## RbVN₂ (Fd3̄m)
PBEsol results
ΔH_f: -0.85 eV per atom

## HfCoGa₅ (P4/mmm)
HSE06 results
ΔH_f: -0.32 eV per atom